- a-InGaZnO4 with OH coverage of 6.9 nm⁻², surface Zn atom (bonded to 3 O, and to S of the adsorbate; 3.3 Å below the adsorbate-free surface's top heavy atom) beside reacted H2S (split into SH (on Zn) and H (on O)), surface concentration Γ = 0.86 nm⁻²: PBEsol ΔSCF on r2SCAN+rVV10 geometries (remark: its lab check passed, but had no case like this; one small patch, and a learned potential made the glass; the surface is metastable, as it has a lower form; other products may be lower) core-level Zn 2p3/2 binding-energy shift (relative to the substrate's own line) 0.09 eV
- hydroxylated wurtzite ZnO(0001) (5.6 bridging OH/nm²), surface Zn atom (bonded to 3 O, and to O of the adsorbate; 1.2 Å below the adsorbate-free surface's top heavy atom) beside reacted EtOH (split into C2H5O (on Zn) and H (on O)), surface concentration Γ = 0.92 nm⁻²: HSE06 ΔSCF on r2SCAN+rVV10 geometries (remark: the slab has an unscreened polarization field; the slab's own field lowers the top's lines by roughly 0.2 eV against the substrate's; other products may be lower) core-level Zn 2p3/2 binding-energy shift (relative to the substrate's own line) 0.15 eV